DFT results

- gaseous Te(NHtBu)2: PBE0-D3(BJ) Te-N internuclear separation (center-ligand) 2.007 angstrom, partial charge on the central Te from IAO population analysis 0.59 e, net atomic charge of the central tellurium atom by Bader partitioning 0.92 e
- gaseous Te(NiPr2)2: PBE0-D3(BJ) Te-N internuclear separation (center-ligand) 1.994 angstrom, partial charge on the central Te from IAO population analysis 0.60 e, net atomic charge of the central tellurium atom by Bader partitioning 0.94 e
- gaseous Te(NCO)2, name: bis(isocyanato)tellurium: ωB97X-D3(BJ) center–ligand internuclear distance R(Te–N) 2.006 angstrom, bond angle ∠(N–Te–N) 97 °